Computed values

1. rhombohedral Ca2BiIO6 in R3: GAM hole effective mass (harmonic mean over directions) 0.511 m_e, G_VRH 27.52 GPa, VRH-averaged elastic modulus E 70.69 GPa, elastic stiffness constant C11 108.9 GPa, elastic stiffness constant C12 46.72 GPa
2. tetragonal Al2SiSe in I-42d: MS2 (remark: doubtful: it includes the strain energy of another functional's geometry) ΔEf -0.38 eV atom⁻¹
3. tetragonal KNa4CuO2Se in P4/mmm, [001] axis strained uniaxially by +3%: DFT (PBEsol) (remark: without LO-TO splitting) highest phonon wavenumber at q = 0 (without LO–TO splitting) 623 1/cm
4. tetragonal Au2MgSiTe4 in I-4: TPSSh cell volume per atom 30.7 Å^3/atom